Compound & Symmetry & System & Method & Remark & Isotropic ¹⁷⁷Hf hyperfine coupling a [MHz] & Axial ¹⁷⁷Hf hyperfine coupling b (A∥ = a + 2b) [MHz] \\
\hline
ferroelectric orthorhombic HfO₂ & - & substitutional F on the O site, charge 0, spin 1/2, on the O site with 3 Hf at a mean 2.10 Å, about C1 symmetry, nucleus: Hf with 6 O at 2.06 to 2.38 Å and 1 F at 2.19 Å, with the most spin & r2SCAN on HSE06 geometries & hardly checked against measurements for such a metal; this charge is never the stable one; the electron may be partly the host's own; the orbital term is left out, and may be large; the isotropic part lacks core polarization & -12.6 & 5.07 \\
monoclinic ordered Hf₀.₅Zr₀.₅O₂ & Pc, No. 7 & substitutional Al on the Zr site, polar orthorhombic phase, Hf and Zr in alternate (001) planes, charge 0, spin 1/2, about C1 symmetry, nucleus: Hf with 7 O at 2.01 to 2.35 Å, 2.35 Å from the atom with the most spin & r2SCAN on HSE06 geometries & a lower, rearranged state exists; the isotropic part lacks core polarization & -9.62 & -0.13 \\
zircon-type HfSiO₄ & - & substitutional Al on the Si site, charge +1, spin 1, about C2 symmetry, nucleus: Hf with 8 O at 2.05 to 2.29 Å, 2.19 Å from the atom with the most spin, mean of 2 alike & r2SCAN on HSE06 geometries & a lower, rearranged state exists; the isotropic part lacks core polarization & -6.97 & -0.32 \\